Calculated properties

Si-I, complex of C in an interstitial position and substitutional Sb, charge +2, spin 1/2, about Cs symmetry, nucleus: Si with 1 C at 1.77 Å and 2 Si at 2.29 Å, 1.77 Å from the atom with the most spin
functional: HSE06
net spin on the atom (in its Voronoi cell): 0.009 electrons
net s spin on the atom (in its PAW sphere): -0.004 electrons
net p spin on the atom (in its PAW sphere): -0.010 electrons
net d spin on the atom (in its PAW sphere): 0.015 electrons